First-principles data

At the r2SCAN level, Rb2CuAgH4 (Fddd) shows an energy separation between the two highest valence bands of 0.00 eV.
According to r2SCAN, La4AuSn (P21/m) has a resistivity–mean free path product along the worst axis of 33.0 ×10⁻¹⁶ Ω m² and a current spin polarization of 3 %.
According to r2SCAN, Ca6CrN5 (P6_3/mcm) has an energy separation to the next valence band of the same spin of 0.00 eV.
At the r2SCAN level, NbRhP (P-62m) shows a Rh–P nearest-neighbor distance of 2.32 Å and a Nb–P nearest-neighbor distance of 2.52 Å.
According to r2SCAN, Y3Mg3Rh2Zn (P-62m) has an abs. cross section per particle volume (small sphere in water, 400–700 nm) of 17 μm²/μm³ and an abs. cross section per particle volume (small sphere in water, 700–1350 nm) of 4.9 μm²/μm³.
According to r2SCAN, Ba2In3Ga4Ge (P-4m2) has a CIE L* of 81, a CIE a* of 1, a CIELAB yellow-blue coordinate b* of -2 and a colour coordinate C* (CIELAB) of 2.
At the r2SCAN level, NiRh2Pt (I4/mmm) shows a Ni–Pt nearest-neighbor distance of 2.66 Å and a smallest rhodium–rhodium separation d_min of 2.66 Å.
At the r2SCAN level, A15 tantalum metal shows a DOS at the Fermi level (SOC included) of 0.50 per eV per atom and a cohesive energy including spin-orbit coupling of 7.50 eV/atom. When Ta (Im-3m) is measured, the cohesive energy is 781 kJ/mol (0 K).